Calculated properties

transition-state theory on r2SCAN+rVV10 gives the reaction MoF6 → MoF6* (between the inhibitors) at a full inhibitor layer of bis(dimethylamino)dimethylsilane (bound by SiMe2(NMe2)2 → SiC4H12N* + C2H6N*; 1.1 per nm²), less one molecule per cell, on bare (100) face of TiN (cell footprint 1.78 nm², gas pressure set to 10 Pa) (remark: not checked against measurements; a lower path may exist; from a constrained structure, not a true saddle; the top may be a constrained point on the way into the layer; with estimated vibrations) a log10 of the frequency factor for reaction of the adsorbed molecule in s⁻¹ at 400 °C of 14.6 and a log10 of the rate constant from the adsorbed state in s⁻¹ at 400 °C of -16.7.